DFT results

[optB86b-vdW on r²SCAN geometries] Ta2N (P-31m), Cu on N's site, the lowest of the inequivalent sites, rich limits set by the pure elements or spontaneous vacancies, ignoring other compounds (remark: not checked against measurements): E_sol(Cu), Ta-rich, μ_Cu = E_bulk(Cu) = 3.29 eV, E_sol(Cu), N-rich, μ_Cu = E_bulk(Cu) = 6.38 eV
[r²SCAN molecular dynamics] initially clean Cu(111) with 9.1 F atoms added per nm², recoil ejection of CuF from the surface, kick along the outward normal to the group CuF as a whole with ligands that it shared with its neighbours, which has 9 Cu-Cu, 1 Cu-F and 2 F-Cu bonds to the surface and whose Cu lies 1.33 Å below the highest atom, 0.66 nm² cell at 0 K (remark: not checked against measurements; may be off, as the trajectory didn't conserve energy well): estimated residual outward kinetic energy of CuF after escape, for a recoil energy of 6.213 eV = 0.38 eV
[transition-state theory on HSE06-D3(BJ)//r²SCAN+rVV10] fluorinated m-HfO2(-111) with 18.3 F/nm², ligand transfer F* + AlCl(CH3)2 → Cl* + AlF(CH3)2, which hands Cl to a top Hf atom (originally bonded to 5 F and 3 O), 1.31 nm² surface cell (remark: r2SCAN+rVV10 missed its lab check on barriers; a lower path may exist; the products lie above the transition state; the starting site has a lower form; the surface is metastable, as it has a lower form): log10 of the rate per empty site in s⁻¹ for gas-phase reactant at 1 Torr crossing the barrier at 350 °C = 4.2, log10 of the unimolecular rate constant in s⁻¹ at 150 °C, adsorbed state to transition state = 2.2, log10 of the unimolecular rate constant in s⁻¹ at 250 °C, adsorbed state to transition state = 4.1, log10 of the unimolecular rate constant in s⁻¹ at 350 °C, adsorbed state to transition state = 5.4
[transition-state theory on ωB97M-V//r²SCAN+rVV10] amorphous SiO2 with 4.1 × 10¹⁴ F atoms/cm², Mo(CO)6 adsorbed, 1.45 nm² periodic slab, gas held at 10 Pa (remark: not checked against measurements; one patch of a glass that a learned potential made; the slab has a lower form): common logarithm of the fraction of sites occupied by the intact molecule at equilibrium at 250 °C, disregarding reactions = -7.6